Computed values

niobium (110) surface, bare before adsorption, with 6.5 × 10¹⁴ S atoms/cm² adsorbed, 0.92 nm² cell by r²SCAN+rVV10 => number of broken back bonds in the cell 0